DFT results

1. isolated Au_ad on Cu(111) (biaxial tension, ε = 1.5%): RPBE (remark: not checked against measurements) hopping diffusion barrier in the easiest direction 0.067 eV
2. Al at the Σ7 (321)[-111] symmetric tilt grain boundary in bcc Mo, substituting for Mo 3.3 Å from the boundary plane, one solute atom per 0.93 nm²: r2SCAN (remark: this method missed its lab check) segregation energy from a substitutional site in bulk Mo (negative if bound) 0.02 eV
3. cubic In₂O₃, aluminum substitutional on indium neighboring a carbon substitutional on oxygen, charge +4, C1 symmetry, local vibrational mode: the 2nd highest of 7 found about its light atoms, mainly a stretch of O-C: PBEsol at r²SCAN's lattice (remark: its lab check passed, but had no case like this; further local modes may be missing) harmonic wavenumber 1397 cm-1
4. the reaction cyclo[C(O)CCHCH2CCHCHCH2]* → cyclo[CCCH2CHCHCCH2CH]* + O* on Rh(211): rev-vdW-DF2 (remark: not checked against measurements) reaction energy (each species adsorbed separately) -0.10 eV
5. bare (100) face of MgO, surface Mg atom (bonded to 5 O, and to N of the adsorbate; 0.2 Å above the adsorbate-free surface's top heavy atom; one of 3 alike) beside intact adsorbed ZrCp(NMe2)3, adsorbate coverage of 0.71 per nm²: r²SCAN on r²SCAN+rVV10 geometries (remark: a bond of the surface opens) Bader charge of Mg (ground state) 1.68 e, Bader charge of Mg (with the core hole, counting its charge) 2.25 e, range of the initial-state Mg 2p3/2 shifts over the like atoms (highest less lowest) 0.14 eV
6. aqueous [Cd(C₆H₄O₂)(H₂O)₃] complex, distorted square pyramidal, singlet, ligand bound by 2 phenolic O; ligand, in any protonation state: catecholate: ωB97M-V/SMD//B3LYP-D4 with no outer waters intrinsic atomic orbital charge on Cd 1.57 e, intrinsic atomic orbital charge on the catecholate ligand -1.75 e, mean intrinsic atomic orbital charge per water ligand 0.06 e, intrinsic atomic orbital charge on the most positive H 0.433 e
7. HfN (space group Fm3̄m, #225), cobalt substitutional on hafnium: RPBE on r²SCAN geometries (remark: not checked against measurements) solution energy (against bulk Co and bulk Hf) 3.01 eV
8. alpha-quartz SiO₂ (space group P3₂21, #154), carbon substitutional on oxygen neighboring a magnesium substitutional on silicon, spin-1/2 center with charge -1 and roughly C1 symmetry: r²SCAN on HSE06 geometries net spin on all the C atoms 0.75 electrons, net spin on all the Mg atoms 0.00 electrons, net spin on all the O atoms 0.18 electrons, net spin on all the Si atoms 0.07 electrons
9. gas-phase reaction BH3(SMe2) → BH3 + Me2S: r²SCAN-D4//PBE0-D3(BJ) (remark: this method missed its lab check) bond dissociation enthalpy at 298 K 124.8 kJ/mol
10. SiCl₄ adsorbate on the Ti-terminated face of bare TiN(111), molecular adsorption, coverage 1.08 nm⁻²: r²SCAN+rVV10 (remark: this method missed its lab check; the slab's magnetism is unchecked; the slab's magnetism is probably much exaggerated; at best metastable, as a reacted form is lower in r2SCAN+rVV10) adsorption energy (negative if bound) -0.84 eV
11. CHCHNH(ads) → CHCHN(ads) + H(ads) on Si-terminated NiSi₂(111): RPBE//rev-vdW-DF2 activation barrier from the adsorbed reactant 1.37 eV
12. amorphous indium zinc oxide with an atomic In:Zn ratio of 1:5, Zn atom (bonded to 5 O; 2.77 Å from the defect) at interstitial H (charge -1; as H on metal; nearest metals Zn at 1.7 Å, Zn at 1.9 Å, In at 2.5 Å, Zn at 2.6 Å and Zn at 2.7 Å): r2SCAN (remark: not checked against measurements; a learned potential made the glass; usually not the lowest form at this charge; without the cell's charged background, about 0.2 eV higher per unit of positive charge; with the core hole its sign may differ) initial-state Zn 1s binding-energy shift (relative to its element's mean in the defect-free film) 0.00 eV, initial-state Zn 1s binding-energy shift (relative to the same atom without the defect) -0.08 eV
13. fluorinated monoclinic HfO2(-111), with 18.3 F per nm², ligand transfer F* + Al(C2H5)3 → C2H5* + AlF(C2H5)2, which hands C2H5 to a top Hf atom (originally bonded to 5 F and 3 O), 1.31 nm² cell: r²SCAN+rVV10 (remark: not checked against measurements; the starting site has a lower form; the surface is metastable, as it has a lower form) adsorption energy before reaction (negative if bound) -0.98 eV, reaction energy (from the separated reactants to the separated products) 0.15 eV, reaction energy (from the separated reactants to the adsorbed products, before desorption) -1.48 eV, desorption energy of the gaseous product 1.63 eV
14. polar orthorhombic (Pca21) ZrO2 with Ca on 6.25% of the cation sites and compensating vacancies on 3.12% of the O sites, stress-free, one quasi-random Zr30Ca2O62 cell: r2SCAN (remark: not checked against measurements; the polar phase is strongly distorted) Hill bulk modulus 201 GPa, Hill shear modulus 86 GPa
15. 4H-SiC (space group P63mc), B on Si's site next to interstitial F, 4H polytype, charge 0, on the Si site with 4 C at 1.89 to 1.90 Å, atom: B with 1 F at 1.52 Å and 3 C at 1.67 to 1.72 Å, part of the defect: HSE06 ΔSCF on r²SCAN geometries (remark: such values missed their lab check, which had only other elements) core-level B 1s binding-energy shift (relative to B on Si's site at charge -1) 1.56 eV
16. beta-Si₃N₄, phosphorus substitutional on silicon, charge state -1, off-site P (interstitial–vacancy-like), free-carrier scattering neglected, defect concentration 1×10²⁰ cm⁻³: r²SCAN + T-matrix and Boltzmann transport (remark: this method missed its lab check on dopants that give free carriers; the defect's scattering is probably a little low; this method makes the pure crystal's conductivity far too high) mean phonon-defect scattering rate from the force-constant change alone (2 THz) 0.55 ns⁻¹, mean phonon-defect scattering rate from the force-constant change alone (3 THz) 6.9 ns⁻¹, mean phonon-defect scattering rate from the force-constant change alone (4 THz) 9.4 ns⁻¹, mean phonon-defect scattering rate from the force-constant change alone (6 THz) 110 ns⁻¹, mean phonon-defect scattering rate from the force-constant change alone (8 THz) 140 ns⁻¹, mean phonon-defect scattering rate from the force-constant change alone (12 THz) 130 ns⁻¹
17. TiAl₃ (space group I4/mmm, #139), 1/2[111̄](112) slip, slip between atomic layers separated by 2.29 Å: RPBE on r²SCAN geometries (remark: not checked against measurements) unstable stacking fault energy (relaxed only along the normal) 1390 mJ/m²
18. MoSi2 (space group I4/mmm), randomly placed interstitial O atoms, 3.2 per 100 lattice sites: PBEsol density of states at the Fermi level 0.089 states/(eV atom)
19. gaseous GeCl4(NH3): PBE0-D3(BJ) shortest Ge-Cl distance (centre to ligand) 2.161 Å, longest Ge-Cl distance (centre to ligand) 2.178 Å, Ge-N distance (centre to ligand) 2.220 Å, intrinsic atomic orbital charge on the central Ge 1.03 e, Bader charge on the central Ge 2.02 e
20. 4-layer stack of BN in Ab Bc Ca Ab stacking, stacking order: bottom → top, anions: uppercase, applied field: D/ε0 out of plane, positive direction: up, geometry: fixed: HSE06 on r²SCAN+rVV10 geometries (remark: not checked against measurements) computed band gap at 0 V/nm 5.425 eV
21. pseudomorphic Pb film on Zr(0001): PBEsol (remark: the same calculation in r2SCAN+rVV10 missed its lab check on wetting) energy per atom to add monolayer 1 from the unstrained bulk metal (negative if it wets) -0.77 eV, energy per atom to add monolayer 2 from the unstrained bulk metal 0.25 eV, change in surface energy from the first monolayer, against the bulk metal -1.41 J/m², energy per atom to bury the first monolayer under the substrate's top layer 0.69 eV
22. reaction SiN(CH₃)₂(a) → N(CH₃)₂(a) + Si(a) on TaSi₂(101̄2) (Si termination): harmonic transition-state theory on rev-vdW-DF2 (remark: this method missed its lab check on barriers) log10 of the forward rate constant in s⁻¹ (200 °C) 4.5, log10 of the forward rate constant in s⁻¹ (300 °C) 5.9, log10 of the forward rate constant in s⁻¹ (400 °C) 6.9, log10 of the backward rate constant in s⁻¹ (300 °C, per site at unit coverages) 5.8
23. cyclo[C(CCH₃)CCHCHCH]* → cyclo[C(CCH₃)CCCHCH]* + H* on Ni/Si-terminated NiSi(111): r²SCAN+rVV10//rev-vdW-DF2 (remark: the same calculation in rev-vdW-DF2 missed its lab check) activation barrier from the adsorbed reactant 0.72 eV
24. α-Al₂O₃(0001)-supported Ni_3 cluster (bare support), lowest-energy isomer identified, without surface reaction: rev-vdW-DF2 (remark: the same calculation in r2SCAN+rVV10 missed its lab check; the flat form isn't level) binding energy per atom against isolated adatoms (positive if bound) 1.17 eV, energy to detach one atom as an isolated adatom 1.55 eV, energy per atom relative to the bulk metal 1.94 eV